Hg2AsI2 (P-1), at p = 4 GPa | r2SCAN+D3(BJ) | longest I–X distance (X = first-shell neighbor) 2.754 Å | volume strain εV -14.00 %
Si3GeTe4I4 (P1) | r2SCAN+D3(BJ) | longest I–X distance (X = first-shell neighbor) 2.529 Å